Relaxed structures from a DFT study of Fe on Ta's site in Ta2O5 (C2/c)

They can include metastable forms and reference structures, such as a clean host or a free molecule. Learned potentials proposed many of the starting structures, and made any amorphous part.

A periodic cell (FeO50Ta19, charge -3, atomic moments summing to 3.9 μB), relaxed in r2SCAN with forces of up to 0.18 eV/Å left:
70
Lattice="6.4114 -7.3006 0.0282 -7.7548 -2.4335 5.341 -5.068 -7.3006 -5.3974" pbc="T T T"
Ta -0.662 -13.464 -4.134
O -5.446 -6.897 -4.028
Ta -3.638 -11.019 -3.928
Fe -3.628 -6.125 -3.941
O -1.786 -14.959 -3.377
O -1.791 -10.083 -3.397
O 2.097 -11.861 -2.832
O -4.31 -9.469 -2.844
O -0.757 -12.449 -2.552
O -7.167 -9.997 -2.584
O -0.756 -7.579 -2.546
O -3.278 -11.812 -2.041
O 3.133 -9.369 -1.995
O -3.265 -6.969 -1.95
Ta -1.455 -10.991 -1.464
Ta -7.848 -8.492 -1.465
Ta -1.493 -6.06 -1.486
O -6.088 -12.627 -1.384
O 0.307 -10.225 -1.364
O -6.076 -7.787 -1.35
Ta 2.091 -10.951 -1.312
Ta -4.284 -8.476 -1.299
O 0.321 -5.373 -1.336
Ta -4.364 -13.488 -1.194
Ta 2.09 -6.049 -1.227
O -2.421 -14.242 -0.695
O -8.839 -11.844 -0.749
O -2.461 -9.39 -0.697
O 3.947 -6.949 -0.672
O -2.462 -4.51 -0.699
O -4.97 -14.887 -0.235
O -4.961 -9.984 -0.15
O 1.451 -7.588 -0.148
O -4.969 -5.118 -0.147
O 1.435 -2.708 -0.11
O -7.848 -14.343 0.098
O -1.432 -11.889 0.141
O -7.818 -9.461 0.097
O -1.439 -7.017 0.124
O -1.444 -2.163 0.118
O -10.281 -10.151 0.594
O -3.948 -12.502 0.671
O -3.961 -7.631 0.688
O 2.417 -5.212 0.665
O -3.946 -2.764 0.7
Ta -8.575 -10.954 1.212
Ta -2.115 -8.522 1.21
Ta -8.544 -6.114 1.232
Ta -2.144 -3.653 1.237
O -6.748 -11.662 1.279
O -0.339 -9.234 1.339
O -6.742 -6.79 1.324
O -0.36 -4.365 1.325
Ta -4.997 -10.96 1.407
Ta -4.986 -6.065 1.434
Ta 1.439 -8.515 1.455
O -3.128 -10.061 1.988
O -9.446 -7.617 1.997
O -3.113 -5.212 1.984
O -5.643 -9.464 2.533
O 0.783 -7.012 2.516
O -5.608 -4.602 2.577
O -2.11 -7.565 2.795
O -8.512 -5.105 2.787
O -4.623 -6.966 3.354
O -4.618 -2.085 3.356
Ta -2.791 -10.923 3.92
Ta -2.768 -6.069 3.935
O -1.018 -10.212 4.005
Ta -5.663 -3.597 4.186

A periodic cell (FeO50Ta19, charge -1, atomic moments summing to 1.9 μB), relaxed in r2SCAN with forces of up to 0.24 eV/Å left:
70
Lattice="6.4114 -7.3006 0.0282 -7.7548 -2.4335 5.341 -5.068 -7.3006 -5.3974" pbc="T T T"
Ta -0.614 -13.456 -4.121
Ta -3.628 -11.01 -3.961
O -5.272 -6.723 -4.031
Fe -3.532 -6.018 -3.877
O -1.758 -14.959 -3.393
O -1.81 -10.086 -3.375
O 2.156 -11.934 -2.851
O -4.312 -9.499 -2.831
O -0.774 -12.446 -2.56
O -7.175 -10.017 -2.587
O -0.764 -7.572 -2.546
O -3.291 -6.923 -2.105
O -3.314 -11.873 -2.003
O 3.12 -9.387 -2.003
Ta -1.447 -10.969 -1.458
Ta -7.841 -8.51 -1.478
Ta -1.458 -6.061 -1.474
O 0.325 -10.257 -1.371
O -6.072 -7.787 -1.397
O 0.329 -5.361 -1.358
O -6.073 -12.696 -1.341
Ta 2.112 -10.967 -1.308
Ta -4.281 -8.467 -1.318
Ta -4.305 -13.424 -1.208
Ta 2.112 -6.048 -1.218
O -2.446 -14.268 -0.686
O -8.878 -11.83 -0.722
O -2.462 -9.386 -0.718
O 3.971 -6.951 -0.653
O -2.46 -4.518 -0.704
O -4.971 -9.965 -0.162
O -4.974 -5.131 -0.165
O 1.442 -7.558 -0.119
O 1.425 -2.703 -0.115
O -4.928 -14.923 -0.019
O -7.85 -14.342 0.101
O -1.461 -11.903 0.138
O -7.835 -9.458 0.097
O -1.473 -7.027 0.097
O -1.449 -2.158 0.129
O -10.362 -10.061 0.624
O -3.961 -2.786 0.643
O -3.967 -12.506 0.684
O -3.96 -7.62 0.651
O 2.46 -5.209 0.688
Ta -8.601 -10.935 1.209
Ta -2.128 -8.535 1.231
Ta -8.535 -6.112 1.223
Ta -2.119 -3.673 1.233
O -6.781 -11.638 1.289
O -0.337 -9.215 1.322
O -6.752 -6.804 1.318
O -0.35 -4.391 1.325
Ta -5.016 -10.947 1.391
Ta 1.456 -8.544 1.438
Ta -4.987 -6.069 1.423
O -9.553 -7.647 1.941
O -3.133 -10.071 1.981
O -3.128 -5.207 1.99
O -5.629 -9.467 2.554
O 0.763 -7.085 2.61
O -5.635 -4.599 2.568
O -2.12 -7.554 2.794
O -8.525 -5.143 2.795
O -4.614 -2.099 3.346
O -4.622 -6.959 3.35
Ta -2.808 -10.94 3.916
Ta -2.794 -6.061 3.94
O -1.035 -10.211 3.998
Ta -5.681 -3.588 4.154

A periodic cell (FeO50Ta19, charge -1, atomic moments summing to 3.8 μB), relaxed in r2SCAN with forces of up to 0.20 eV/Å left:
70
Lattice="6.4114 -7.3006 0.0282 -7.7548 -2.4335 5.341 -5.068 -7.3006 -5.3974" pbc="T T T"
Ta -0.658 -13.45 -4.12
Ta -3.63 -11.004 -3.967
O -5.337 -6.782 -4.036
Fe -3.576 -6.05 -3.901
O -1.776 -14.951 -3.381
O -1.808 -10.094 -3.378
O 2.124 -11.856 -2.842
O -4.312 -9.497 -2.835
O -0.768 -12.437 -2.557
O -7.168 -10.013 -2.582
O -0.77 -7.572 -2.552
O -3.307 -6.916 -2.125
O -3.315 -11.874 -2.003
O 3.131 -9.367 -1.993
Ta -1.435 -10.956 -1.454
Ta -7.843 -8.515 -1.471
Ta -1.458 -6.051 -1.485
O -6.075 -7.787 -1.389
O 0.328 -5.359 -1.352
O -6.066 -12.704 -1.331
Ta 2.111 -10.938 -1.291
O 0.32 -10.225 -1.346
Ta -4.288 -8.471 -1.316
Ta -4.291 -13.408 -1.211
Ta 2.108 -6.05 -1.227
O -2.454 -14.274 -0.676
O -8.862 -11.844 -0.735
O -2.466 -9.383 -0.727
O 3.962 -6.95 -0.655
O -2.463 -4.509 -0.705
O -4.966 -9.971 -0.163
O -4.973 -5.118 -0.162
O 1.441 -7.557 -0.118
O 1.424 -2.714 -0.126
O -4.956 -14.951 -0.033
O -7.854 -14.347 0.103
O -1.456 -11.899 0.132
O -7.827 -9.466 0.101
O -1.478 -7.027 0.085
O -1.444 -2.158 0.129
O -10.326 -10.109 0.604
O -3.959 -7.621 0.639
O -3.962 -12.515 0.688
O 2.449 -5.213 0.689
O -3.952 -2.771 0.678
Ta -8.585 -10.953 1.209
Ta -2.125 -8.531 1.223
Ta -8.524 -6.107 1.231
Ta -2.119 -3.671 1.237
O -6.765 -11.654 1.287
O -0.341 -9.222 1.321
O -6.743 -6.802 1.313
O -0.349 -4.39 1.331
Ta -5.007 -10.95 1.395
Ta 1.448 -8.54 1.443
Ta -4.978 -6.068 1.415
O -3.13 -10.066 1.98
O -9.517 -7.633 1.96
O -3.117 -5.212 1.987
O -5.639 -9.469 2.546
O 0.757 -7.086 2.619
O -5.625 -4.602 2.557
O -2.114 -7.56 2.789
O -8.517 -5.128 2.796
O -4.619 -6.965 3.347
O -4.612 -2.1 3.351
Ta -2.796 -10.93 3.922
Ta -2.786 -6.074 3.938
O -1.019 -10.212 4.007
Ta -5.664 -3.6 4.146

A periodic cell (FeO50Ta19, charge +1, atomic moments summing to 3.7 μB), relaxed in r2SCAN with forces of up to 0.54 eV/Å left:
70
Lattice="6.4114 -7.3006 0.0282 -7.7548 -2.4335 5.341 -5.068 -7.3006 -5.3974" pbc="T T T"
Ta -0.648 -13.425 -4.128
Ta -3.625 -10.984 -3.974
O -5.241 -6.726 -4.004
Fe -3.589 -5.988 -3.814
O -1.753 -14.944 -3.38
O -1.796 -10.064 -3.373
O 2.131 -11.919 -2.843
O -4.311 -9.494 -2.839
O -0.77 -12.42 -2.579
O -7.185 -10.017 -2.579
O -0.762 -7.569 -2.565
O -3.3 -6.925 -2.075
O -3.298 -11.846 -2.029
O 3.131 -9.393 -1.989
Ta -7.85 -8.508 -1.496
Ta -1.443 -6.077 -1.459
Ta -1.419 -10.927 -1.444
O 0.348 -10.238 -1.351
O -6.089 -7.803 -1.374
O 0.335 -5.357 -1.36
Ta -4.264 -13.343 -1.259
O -6.068 -12.716 -1.33
Ta 2.133 -10.95 -1.259
Ta -4.29 -8.483 -1.312
Ta 2.114 -6.049 -1.231
O -2.495 -14.283 -0.691
O -8.895 -11.809 -0.707
O -2.464 -9.389 -0.718
O -2.454 -4.522 -0.704
O 3.977 -6.954 -0.647
O -4.977 -9.991 -0.167
O -4.971 -5.147 -0.174
O 1.442 -7.547 -0.118
O 1.452 -2.614 -0.09
O -4.962 -14.939 0.027
O -7.849 -14.336 0.099
O -1.466 -11.92 0.12
O -7.949 -9.469 0.106
O -1.461 -7.037 0.108
O -1.439 -2.16 0.145
O -3.953 -7.652 0.645
O -3.959 -2.788 0.644
O -3.969 -12.53 0.667
O -10.427 -9.936 0.667
O 2.475 -5.197 0.691
Ta -8.474 -11.002 1.228
Ta -2.111 -8.539 1.243
Ta -8.532 -6.114 1.207
Ta -2.109 -3.68 1.238
O -6.732 -11.687 1.32
O -0.33 -9.236 1.317
O -6.761 -6.828 1.296
O -0.332 -4.388 1.321
Ta -4.955 -10.937 1.405
Ta 1.443 -8.534 1.43
Ta -4.978 -6.128 1.382
O -9.613 -7.675 1.94
O -3.123 -10.086 1.978
O -3.146 -5.207 1.988
O -5.628 -9.473 2.543
O -5.678 -4.618 2.493
O 0.761 -7.09 2.622
O -2.125 -7.556 2.8
O -8.538 -5.162 2.785
O -4.628 -6.948 3.346
O -4.629 -2.11 3.343
Ta -2.798 -10.948 3.933
Ta -2.799 -6.061 3.925
O -1.026 -10.222 3.988
Ta -5.675 -3.634 4.025

A periodic cell (FeO50Ta19, charge -2, atomic moments summing to 4.8 μB), relaxed in r2SCAN with forces of up to 0.35 eV/Å left:
70
Lattice="6.4114 -7.3006 0.0282 -7.7548 -2.4335 5.341 -5.068 -7.3006 -5.3974" pbc="T T T"
Ta -0.678 -13.445 -4.126
O -5.395 -6.845 -4.045
Fe -3.637 -6.087 -3.962
Ta -3.632 -11.01 -3.94
O -1.777 -14.955 -3.384
O -1.795 -10.079 -3.389
O 2.121 -11.896 -2.835
O -4.306 -9.477 -2.841
O -0.754 -12.443 -2.558
O -7.172 -10 -2.584
O -0.759 -7.573 -2.544
O -3.281 -11.832 -2.025
O 3.13 -9.382 -1.993
O -3.271 -6.961 -1.972
Ta -1.46 -10.976 -1.45
Ta -7.846 -8.496 -1.467
Ta -1.482 -6.064 -1.469
O -6.083 -12.638 -1.375
O 0.321 -10.24 -1.359
O -6.075 -7.786 -1.368
Ta 2.1 -10.955 -1.3
Ta -4.284 -8.473 -1.303
O 0.326 -5.372 -1.339
Ta -4.346 -13.46 -1.215
Ta 2.099 -6.052 -1.231
O -2.428 -14.248 -0.695
O -8.854 -11.834 -0.739
O -2.46 -9.391 -0.698
O 3.961 -6.95 -0.667
O -2.46 -4.51 -0.694
O -4.964 -14.902 -0.206
O -4.965 -9.981 -0.152
O -4.967 -5.128 -0.154
O 1.452 -7.583 -0.144
O 1.439 -2.708 -0.114
O -7.845 -14.337 0.102
O -1.439 -11.892 0.141
O -7.832 -9.457 0.101
O -1.446 -7.021 0.128
O -1.444 -2.161 0.125
O -10.325 -10.108 0.607
O -3.956 -12.506 0.672
O -3.961 -7.635 0.681
O 2.441 -5.215 0.678
O -3.951 -2.774 0.679
Ta -8.579 -10.947 1.216
Ta -2.119 -8.527 1.229
Ta -8.543 -6.121 1.231
Ta -2.131 -3.662 1.24
O -6.762 -11.655 1.286
O -0.337 -9.231 1.34
O -6.747 -6.797 1.32
O -0.352 -4.373 1.329
Ta -4.998 -10.96 1.399
Ta 1.444 -8.528 1.443
Ta -4.982 -6.077 1.425
O -3.129 -10.067 1.989
O -9.484 -7.623 1.989
O -3.12 -5.21 1.988
O -5.637 -9.467 2.537
O 0.783 -7.021 2.53
O -5.622 -4.602 2.563
O -2.112 -7.562 2.805
O -8.514 -5.115 2.784
O -4.622 -6.96 3.354
O -4.62 -2.087 3.351
Ta -2.793 -10.93 3.921
Ta -2.777 -6.063 3.938
O -1.017 -10.217 4.013
Ta -5.66 -3.606 4.156

A periodic cell (FeO50Ta19, atomic moments summing to 2.8 μB), relaxed in r2SCAN with forces of up to 0.24 eV/Å left:
70
Lattice="6.4114 -7.3006 0.0282 -7.7548 -2.4335 5.341 -5.068 -7.3006 -5.3974" pbc="T T T"
Ta -0.634 -13.438 -4.121
Ta -3.623 -10.991 -3.975
O -5.242 -6.714 -4.024
Fe -3.538 -6.044 -3.898
O -1.753 -14.948 -3.393
O -1.803 -10.082 -3.369
O 2.176 -11.951 -2.857
O -4.307 -9.501 -2.832
O -0.763 -12.433 -2.57
O -7.179 -10.017 -2.583
O -0.761 -7.57 -2.544
O -3.286 -6.934 -2.088
O -3.303 -11.866 -2.013
O 3.121 -9.397 -2
Ta -7.842 -8.51 -1.483
Ta -1.455 -6.074 -1.459
Ta -1.428 -10.936 -1.449
O 0.344 -10.255 -1.359
O -6.076 -7.788 -1.395
O 0.329 -5.36 -1.359
O -6.071 -12.705 -1.335
Ta 2.13 -10.976 -1.297
Ta -4.286 -8.472 -1.314
Ta -4.279 -13.375 -1.246
Ta 2.111 -6.047 -1.222
O -2.478 -14.278 -0.688
O -8.891 -11.816 -0.713
O -2.459 -9.389 -0.715
O -2.455 -4.518 -0.705
O 3.974 -6.953 -0.649
O -4.969 -9.979 -0.163
O -4.972 -5.139 -0.167
O 1.441 -7.549 -0.116
O 1.434 -2.677 -0.116
O -4.956 -14.942 -0.014
O -7.842 -14.341 0.101
O -1.471 -11.916 0.122
O -7.863 -9.455 0.1
O -1.472 -7.03 0.11
O -1.445 -2.159 0.136
O -3.96 -2.788 0.636
O -3.979 -12.525 0.679
O -10.403 -10.008 0.657
O -3.964 -7.631 0.654
O 2.483 -5.206 0.697
Ta -8.577 -10.94 1.214
Ta -2.128 -8.536 1.245
Ta -8.538 -6.112 1.216
Ta -2.112 -3.675 1.236
O -6.784 -11.64 1.301
O -0.338 -9.224 1.32
O -6.758 -6.807 1.31
O -0.339 -4.388 1.327
Ta -5.006 -10.947 1.396
Ta 1.449 -8.546 1.43
Ta -4.985 -6.085 1.416
O -9.582 -7.676 1.926
O -3.135 -10.081 1.98
O -3.134 -5.204 1.993
O -5.629 -9.47 2.553
O 0.762 -7.088 2.611
O -5.649 -4.593 2.552
O -2.125 -7.553 2.803
O -8.537 -5.153 2.789
O -4.617 -2.097 3.34
O -4.626 -6.95 3.354
Ta -2.808 -10.942 3.923
Ta -2.797 -6.056 3.939
O -1.037 -10.213 4.002
Ta -5.676 -3.588 4.115

A periodic cell (FeO50Ta19, charge -4, atomic moments summing to 3.1 μB), relaxed in r2SCAN with forces of up to 0.20 eV/Å left:
70
Lattice="6.4114 -7.3006 0.0282 -7.7548 -2.4335 5.341 -5.068 -7.3006 -5.3974" pbc="T T T"
Ta -0.655 -13.456 -4.145
O -5.439 -6.882 -4.053
Ta -3.64 -11.02 -3.919
Fe -3.584 -6.127 -3.867
O -1.786 -14.959 -3.388
O -1.79 -10.082 -3.403
O 2.109 -11.875 -2.82
O -4.32 -9.475 -2.844
O -0.745 -12.441 -2.557
O -7.164 -9.989 -2.592
O -0.77 -7.573 -2.554
O -3.271 -11.812 -2.04
O 3.137 -9.38 -1.981
O -3.272 -6.989 -1.897
Ta -1.461 -10.986 -1.479
Ta -7.846 -8.49 -1.482
Ta -1.514 -6.062 -1.507
O -6.09 -12.62 -1.373
O 0.312 -10.219 -1.362
O -6.08 -7.774 -1.352
Ta 2.083 -10.954 -1.289
Ta -4.304 -8.496 -1.283
O 0.319 -5.379 -1.338
Ta -4.376 -13.504 -1.178
Ta 2.075 -6.046 -1.213
O -8.841 -11.841 -0.75
O -2.424 -14.24 -0.7
O -2.463 -9.402 -0.698
O 3.956 -6.944 -0.674
O -2.471 -4.507 -0.698
O -4.977 -14.892 -0.221
O -4.973 -9.988 -0.134
O 1.451 -7.586 -0.146
O -4.974 -5.123 -0.146
O 1.437 -2.708 -0.111
O -7.848 -14.333 0.1
O -1.425 -11.89 0.129
O -7.816 -9.461 0.091
O -1.43 -7.021 0.12
O -1.449 -2.156 0.098
O -10.295 -10.13 0.596
O -3.951 -12.501 0.674
O -3.964 -7.637 0.695
O 2.419 -5.213 0.669
O -3.959 -2.77 0.694
Ta -8.568 -10.941 1.192
Ta -2.101 -8.508 1.195
Ta -8.529 -6.101 1.217
Ta -2.13 -3.643 1.216
O -6.752 -11.666 1.292
O -0.337 -9.245 1.332
O -6.743 -6.793 1.32
O -0.359 -4.375 1.319
Ta -4.993 -10.964 1.431
Ta -4.975 -6.073 1.444
Ta 1.437 -8.519 1.463
O -3.134 -10.062 1.973
O -9.439 -7.61 1.972
O -3.126 -5.205 1.982
O -5.647 -9.47 2.544
O 0.773 -7.023 2.523
O -5.619 -4.605 2.566
O -2.107 -7.559 2.797
O -8.5 -5.105 2.78
O -4.625 -6.962 3.359
O -4.609 -2.084 3.352
Ta -2.789 -10.902 3.893
Ta -2.767 -6.071 3.919
O -1.006 -10.214 4.016
Ta -5.659 -3.613 4.184

A periodic cell (FeO120Ta47, charge -1, atomic moments summing to 3.8 μB), relaxed in r2SCAN with forces of up to 0.13 eV/Å left:
168
Lattice="-12.8228 0 -0.0563 -3.7247 7.3006 -10.7666 -3.7247 -7.3006 -10.7666" pbc="T T T"
O -17.769 -0.374 -20.926
O -7.725 0.522 -20.176
O -10.564 -0.351 -19.546
O -13.09 0.269 -18.998
O -15.978 -0.279 -18.733
O -18.515 0.383 -18.307
O -12.084 -2.091 -18.183
Ta -16.664 1.25 -17.676
Ta -10.249 -1.19 -17.613
Ta -6.686 -1.162 -17.462
O -8.47 -0.489 -17.52
O -14.883 1.94 -17.536
Ta -13.103 1.243 -17.431
O -17.676 -2.072 -16.92
O -11.265 0.343 -16.855
O -17.669 2.788 -16.889
O -7.347 -2.679 -16.315
O -13.772 -0.272 -16.312
O -7.36 2.167 -16.306
O -16.687 0.275 -16.097
O -10.251 -2.163 -16.041
O -10.245 2.693 -16.025
O -12.755 -2.785 -15.496
O -6.35 -0.333 -15.501
O -12.761 2.09 -15.486
Ta -17.329 -1.22 -14.97
Ta -10.904 -3.669 -14.921
O -15.56 -1.94 -14.863
Ta -10.925 1.196 -14.912
Ta -17.331 3.633 -14.948
O -9.126 -4.365 -14.838
Ta -7.348 -3.649 -14.753
Ta -13.778 -1.25 -14.752
O -9.143 0.494 -14.824
O -15.552 2.931 -14.843
Ta -7.368 1.204 -14.742
Ta -13.784 3.656 -14.731
O -5.514 -2.769 -14.163
O -11.942 -0.359 -14.168
O -5.522 2.086 -14.152
O -11.913 4.512 -14.174
O -14.447 -4.65 -13.579
O -8.028 -2.161 -13.621
O -14.444 0.248 -13.63
O -8.028 2.702 -13.612
O -14.412 5.137 -13.602
O -17.322 -5.13 -13.386
O -17.329 -0.265 -13.392
O -17.325 4.594 -13.372
O -10.915 -2.709 -13.348
O -10.914 2.154 -13.34
O -7.003 -4.514 -12.797
O -13.447 -2.136 -12.792
O -7.016 0.342 -12.788
O -13.42 2.767 -12.804
O -7.01 5.213 -12.78
Ta -11.559 -6.079 -12.233
O -9.788 -5.356 -12.151
Ta -5.172 -3.636 -12.202
Ta -11.592 -1.217 -12.226
Ta -5.175 1.231 -12.21
O -16.218 1.93 -12.165
Ta -11.58 3.668 -12.224
Ta -5.164 6.099 -12.204
O -16.202 -2.97 -12.13
O -9.816 -0.506 -12.136
Ta -14.441 1.227 -12.069
O -9.802 4.37 -12.137
Ta -8.009 -6.055 -12.032
Ta -14.43 -3.687 -12.002
Ta -8.036 -1.203 -12.048
Ta -8.026 3.672 -12.043
Ta -14.443 6.144 -12.017
O -12.587 -4.539 -11.473
O -6.183 -2.084 -11.469
O -12.6 0.335 -11.488
O -6.187 2.777 -11.466
O -12.587 5.198 -11.497
O -15.117 4.589 -10.961
O -8.69 -2.704 -10.93
O -15.103 -0.277 -10.949
O -8.696 2.162 -10.928
O -8.686 7.037 -10.932
O -15.097 -5.225 -10.838
O -11.541 -7.028 -10.664
O -11.582 -2.173 -10.657
O -11.58 2.693 -10.658
O -5.174 -4.6 -10.64
O -5.176 0.266 -10.641
O -5.168 5.135 -10.632
O -7.673 -5.21 -10.11
O -14.088 -2.793 -10.106
O -7.683 -0.349 -10.101
O -14.094 2.078 -10.126
O -7.685 4.52 -10.098
Ta -12.299 6.092 -9.556
Ta -5.729 -6.142 -9.515
O -10.461 -4.381 -9.451
Ta -12.24 -3.688 -9.527
Ta -5.843 -1.24 -9.521
O -10.474 0.486 -9.451
Ta -12.249 1.194 -9.545
Ta -5.846 3.634 -9.518
O -10.482 5.381 -9.472
Ta -8.675 -3.695 -9.37
O -4.065 -1.938 -9.425
Ta -15.11 -1.243 -9.378
Ta -8.699 1.194 -9.36
O -4.07 2.92 -9.429
Ta -15.114 3.624 -9.397
Ta -8.715 6.074 -9.363
Fe -15.059 -6.06 -9.331
O -13.234 -5.207 -8.802
O -6.852 -2.782 -8.781
O -13.266 -0.349 -8.807
O -6.861 2.085 -8.782
O -13.276 4.512 -8.811
O -2.933 -4.561 -8.24
O -9.359 -2.174 -8.246
O -2.956 0.269 -8.22
O -9.373 2.694 -8.24
O -2.971 5.126 -8.228
O -12.242 -2.7 -7.967
O -5.842 -0.267 -7.955
O -12.257 2.163 -7.977
O -5.831 -5.137 -7.949
O -5.847 4.589 -7.944
O -8.358 -4.527 -7.412
O -14.755 -2.071 -7.439
O -8.351 0.343 -7.415
O -14.768 2.778 -7.445
Ta -12.916 -1.201 -6.858
Ta -12.93 3.676 -6.873
Ta -6.493 -3.656 -6.84
O -11.139 -0.495 -6.769
Ta -6.514 1.232 -6.834
O -11.151 4.374 -6.773
Ta -2.95 -3.65 -6.689
O -4.736 -2.925 -6.74
Ta -9.362 -1.215 -6.68
O -4.737 1.94 -6.745
Ta -9.376 3.668 -6.676
Ta -2.96 1.234 -6.649
O -7.525 -2.095 -6.095
O -13.939 0.351 -6.126
O -7.533 2.777 -6.098
O -10.043 -2.699 -5.549
O -3.627 -0.265 -5.532
O -10.043 2.174 -5.542
O -12.923 -2.16 -5.286
O -6.512 0.265 -5.268
O -12.934 2.711 -5.3
O -2.61 -2.773 -4.69
O -9.021 -0.347 -4.727
O -2.614 2.093 -4.711
Ta -7.182 -1.249 -4.156
Ta -13.594 1.199 -4.185
O -5.403 -1.942 -4.057
O -11.818 0.494 -4.091
Ta -3.626 -1.237 -3.965
Ta -10.038 1.19 -3.981
O -1.782 -0.344 -3.384
O -8.199 2.092 -3.415
O -4.28 0.267 -2.836
O -7.173 -0.272 -2.59
O -9.675 0.341 -2.048
O -12.494 -0.484 -1.414
O -2.44 0.346 -0.692

A periodic cell (FeO120Ta47, charge +1, atomic moments summing to 3.7 μB), relaxed in r2SCAN with forces of up to 0.13 eV/Å left:
168
Lattice="-12.8228 0 -0.0563 -3.7247 7.3006 -10.7666 -3.7247 -7.3006 -10.7666" pbc="T T T"
O -17.867 -0.21 -20.856
O -7.613 0.586 -20.134
O -10.527 -0.347 -19.554
O -13.066 0.275 -19.018
O -15.963 -0.275 -18.744
O -18.503 0.391 -18.263
O -12.063 -2.082 -18.175
Ta -10.228 -1.198 -17.589
Ta -16.652 1.224 -17.649
O -14.873 1.938 -17.565
O -8.459 -0.479 -17.509
Ta -6.677 -1.164 -17.435
Ta -13.092 1.24 -17.449
O -17.667 -2.072 -16.902
O -11.255 0.341 -16.856
O -17.662 2.777 -16.9
O -7.346 -2.68 -16.302
O -13.769 -0.268 -16.335
O -7.353 2.158 -16.307
O -16.66 0.269 -16.076
O -10.231 -2.162 -16.017
O -10.238 2.696 -16.03
O -12.747 -2.773 -15.487
O -6.335 -0.335 -15.481
O -12.752 2.081 -15.499
Ta -17.318 3.624 -14.952
Ta -10.903 -3.664 -14.913
O -15.546 -1.937 -14.85
Ta -17.323 -1.23 -14.946
Ta -10.907 1.197 -14.911
O -15.543 2.916 -14.863
O -9.13 -4.367 -14.816
Ta -13.771 -1.227 -14.77
O -9.135 0.491 -14.814
Ta -13.766 3.617 -14.77
Ta -7.352 -3.653 -14.743
Ta -7.357 1.201 -14.731
O -11.928 -0.353 -14.163
O -5.518 2.088 -14.153
O -11.94 4.53 -14.172
O -5.506 -2.776 -14.148
O -14.466 5.129 -13.659
O -14.45 -4.651 -13.568
O -8.019 -2.162 -13.613
O -14.432 0.266 -13.64
O -8.027 2.705 -13.616
O -17.323 -5.136 -13.378
O -17.32 -0.263 -13.378
O -17.322 4.588 -13.382
O -10.921 -2.704 -13.336
O -10.924 2.173 -13.346
O -7 -4.516 -12.783
O -13.442 -2.108 -12.801
O -7.008 0.345 -12.784
O -13.431 2.788 -12.811
O -7.006 5.21 -12.788
Ta -11.562 -6.071 -12.251
Ta -5.165 -3.633 -12.204
Ta -11.565 -1.188 -12.227
Ta -5.17 1.238 -12.2
O -16.213 1.944 -12.165
Ta -11.591 3.68 -12.231
Ta -5.171 6.09 -12.209
O -9.794 -5.379 -12.108
O -16.196 -2.973 -12.122
O -9.8 -0.497 -12.123
Ta -14.44 1.235 -12.073
O -9.81 4.374 -12.136
Ta -14.462 6.107 -12.119
Ta -7.993 -6.059 -12.027
Ta -14.398 -3.617 -12.04
Ta -8.016 -1.202 -12.041
Ta -8.032 3.667 -12.046
O -12.614 -4.542 -11.476
O -6.177 -2.089 -11.461
O -12.594 0.347 -11.49
O -6.185 2.782 -11.463
O -12.614 5.235 -11.469
O -15.1 -0.271 -10.954
O -8.684 -2.712 -10.93
O -8.694 2.168 -10.925
O -15.094 4.691 -10.899
O -8.676 7.029 -10.929
O -15.09 -5.197 -10.769
O -11.67 -7.029 -10.652
O -11.598 -2.178 -10.662
O -11.589 2.712 -10.663
O -5.14 -4.607 -10.634
O -5.171 0.269 -10.633
O -5.159 5.141 -10.628
O -7.633 -5.219 -10.09
O -14.098 -2.799 -10.112
O -7.679 -0.347 -10.095
O -14.097 2.104 -10.132
O -7.665 4.522 -10.1
Ta -5.71 -6.118 -9.514
O -10.467 -4.383 -9.455
Ta -12.239 -3.676 -9.545
Ta -5.838 -1.233 -9.511
O -10.475 0.502 -9.45
Ta -12.249 1.204 -9.545
Ta -5.837 3.632 -9.514
Ta -12.181 6.034 -9.531
Ta -8.672 -3.692 -9.368
O -4.061 -1.938 -9.417
Ta -15.113 -1.229 -9.378
Ta -8.694 1.199 -9.357
O -4.055 2.928 -9.438
Ta -15.111 3.632 -9.371
O -10.43 5.358 -9.44
Ta -8.638 6.085 -9.355
Fe -15.062 -5.979 -9.25
O -13.321 -5.234 -8.823
O -6.849 -2.784 -8.777
O -13.265 -0.345 -8.809
O -6.854 2.09 -8.775
O -13.265 4.544 -8.806
O -2.926 -4.609 -8.248
O -9.354 -2.18 -8.248
O -2.953 0.275 -8.217
O -9.362 2.702 -8.235
O -2.965 5.139 -8.21
O -5.81 -5.135 -7.956
O -12.26 -2.719 -7.974
O -12.261 2.181 -7.982
O -5.84 -0.267 -7.942
O -5.838 4.595 -7.942
O -8.336 -4.528 -7.413
O -14.763 -2.088 -7.443
O -8.35 0.345 -7.412
O -14.765 2.793 -7.448
Ta -12.921 -1.198 -6.861
Ta -12.919 3.678 -6.851
Ta -6.5 -3.639 -6.835
O -4.721 -2.938 -6.751
O -11.141 -0.504 -6.777
Ta -6.511 1.236 -6.829
O -11.141 4.381 -6.769
Ta -2.945 -3.644 -6.651
Ta -9.362 -1.209 -6.688
O -4.734 1.945 -6.738
Ta -9.362 3.677 -6.673
Ta -2.959 1.242 -6.644
O -7.519 -2.09 -6.089
O -13.939 0.348 -6.128
O -7.53 2.78 -6.083
O -10.033 -2.709 -5.564
O -3.63 -0.262 -5.532
O -10.045 2.186 -5.539
O -12.926 -2.167 -5.295
O -6.518 0.274 -5.255
O -12.927 2.709 -5.289
O -2.618 -2.787 -4.728
O -9.027 -0.342 -4.727
O -2.611 2.094 -4.707
Ta -7.183 -1.239 -4.156
Ta -13.598 1.196 -4.179
O -5.408 -1.937 -4.056
O -11.82 0.49 -4.095
Ta -3.63 -1.232 -3.966
Ta -10.048 1.195 -3.991
O -1.789 -0.352 -3.391
O -8.203 2.087 -3.387
O -4.279 0.268 -2.831
O -7.182 -0.277 -2.57
O -9.696 0.332 -2.039
O -12.504 -0.479 -1.429
O -2.43 0.347 -0.681
